Simulation summary

Q: What does r2SCAN+rVV10 give for Ba3SnP3 (space group P21/c)?
A: The average Bader volume of Ba is 28.7 Å³, the average Bader volume of Sn is 23.7 Å³ and the average Bader volume of P is 36.8 Å³.